Computed values

Q: What does r²SCAN give for AgCu₂PS₄ (space group Pmn2₁) ((001) in-plane biaxial strain of +0.8%)?
A: The maximum first-shell bond length around phosphorus is 2.088 Å and the (001) out-of-plane strain is -0.555 %.

Q: What does r²SCAN give for zinc-blende magnesium selenide ((001) in-plane biaxial strain of +2.4%, no out-of-plane cell relaxation)?
A: The strain energy per atom is 9.524 meV per atom and the mean in-plane stress (negative in compression) is 2.350 GPa.

Q: What does BEEF-vdW give for Hf₂PdAg (space group Fm-3m)?
A: The V/N is 19.3 Å^3/atom.

Task: estimate the PET-OMat-S (machine-learned potential) result for In₃Al₂Sb₃As₂ (space group R3m).
Answer: V/N 31.1 Å^3/atom